Simulation summary

Task: estimate the PBEsol result for Sr2HfTiO6 (space group Pmm2) (+3% biaxial strain in the (100) plane, other dimensions held) (remark: doubtful).
Answer: energy relative to the unstrained cell 22.53 meV/atom

Task: estimate the PBE result for BC2N (space group Pmm2) (-1.5% biaxial strain in the (100) plane).
Answer: energy relative to the unstrained cell 8.888 meV/atom and mean in-plane stress, positive in tension -15.92 GPa

Q: What does PBEsol give for Cu2ZnGeSe4 (space group I-4) (-2.25% biaxial strain in the (001) plane)?
A: The energy relative to the unstrained cell is 5.831 meV/atom and the mean in-plane stress, positive in tension is -1.928 GPa.

Task: estimate the PET-OMAD-S+D3(BJ) (machine-learned potential) result for Pb2ZrTiO6 (space group P4mm) (+1.6% biaxial strain in the (001) plane, other dimensions held).
Answer: energy relative to the unstrained cell 6.621 meV/atom and mean in-plane stress, positive in tension 4.886 GPa